Relaxed structures from a DFT study of the gas-phase ligand exchange Al(CH3CH(CH3)O)(CH3)2 + In(CH3)3 → Al(CH3)3 + In(CH3CH(CH3)O)(CH3)2

They can include metastable forms and fragments. Learned potentials proposed many of the starting structures.

A free molecule (5 C, 13 H, 1 In and 1 O atoms, singlet), relaxed in ωB97X-D3(BJ):
20
pbc="F F F"
In -0.268 -1.567 -0.209
C -1.922 -2.712 -0.901
H -1.792 -3.791 -0.734
H -2.06 -2.53 -1.977
H -2.836 -2.378 -0.386
C 1.591 -1.939 0.772
H 2.296 -1.119 0.569
H 2.038 -2.889 0.445
H 1.433 -1.994 1.86
C 0.171 1.603 1.305
H 0.408 0.681 1.865
H -0.864 1.895 1.546
H 0.852 2.394 1.66
C 0.307 1.371 -0.201
H 1.359 1.071 -0.403
C 0.026 2.646 -0.992
H -1.005 2.983 -0.803
H 0.129 2.453 -2.071
H 0.719 3.456 -0.711
O -0.584 0.365 -0.635

The products' complex (1 Al, 8 C, 22 H, 1 In and 1 O atoms, singlet), relaxed in ωB97X-D3(BJ):
33
pbc="F F F"
Al 0.606 0.438 1.298
C 2.348 -0.049 2.052
H 3.161 0.568 1.63
H 2.384 0.085 3.147
H 2.606 -1.102 1.844
C -0.12 2.253 1.516
H -1.153 2.345 1.135
H 0.483 3.016 0.993
H -0.146 2.552 2.579
C 2.013 1.358 -1.61
H 2.719 0.522 -1.735
H 2.268 1.888 -0.679
H 2.142 2.061 -2.448
C 0.583 0.834 -1.558
H -0.105 1.687 -1.405
C 0.185 0.099 -2.831
H 0.83 -0.783 -2.977
H 0.279 0.753 -3.711
H -0.864 -0.238 -2.781
O 0.454 -0.059 -0.451
In -1.353 -1.194 -0.066
C -0.733 -0.937 2.224
H -1.821 -1.099 2.346
H -0.227 -1.881 2.475
H -0.534 -0.245 3.066
C -2.976 0.119 -0.517
H -2.611 1.155 -0.577
H -3.739 0.073 0.274
H -3.457 -0.14 -1.472
C -0.877 -3.243 -0.399
H -1.115 -3.554 -1.427
H 0.2 -3.389 -0.228
H -1.432 -3.894 0.294

The reactants' complex (1 Al, 8 C, 22 H, 1 In and 1 O atoms, singlet), relaxed in ωB97X-D3(BJ):
33
pbc="F F F"
Al 0.532 0.68 0.569
C 0.903 2.175 1.769
H 0.028 2.431 2.391
H 1.732 1.946 2.461
H 1.183 3.089 1.216
C 2.296 0.279 -0.468
H 2.674 -0.463 -1.193
H 2.895 1.195 -0.576
H 2.577 -0.191 0.495
C -2.083 -1.944 0.986
H -2.332 -1.36 0.085
H -1.618 -2.888 0.661
H -3.02 -2.179 1.517
C -1.114 -1.17 1.879
H -1.619 -0.232 2.199
C -0.754 -1.952 3.14
H -0.064 -1.367 3.767
H -1.651 -2.193 3.733
H -0.251 -2.892 2.863
O 0.063 -0.871 1.16
In 0.554 0.365 -2.119
C -1.03 1.404 -0.658
H -1.718 1.042 -1.443
H -1.629 1.242 0.259
H -0.924 2.492 -0.782
C 1.188 2.016 -3.313
H 1.405 2.878 -2.664
H 0.41 2.309 -4.034
H 2.099 1.767 -3.878
C -0.094 -1.634 -2.466
H -0.139 -2.155 -1.499
H -1.095 -1.65 -2.924
H 0.597 -2.172 -3.133
